Calculated properties

## Mg$_{3}$Zn$_{5}$S$_{5}$Se$_{3}$ in P3m1, #156
GAM results
effective mass of electrons: 0.20 m_0

## LaH$_{2}$Br in R-3m, #166
r2SCAN+D3(BJ) results
ΔE$_{f}$: -1.36 eV/atom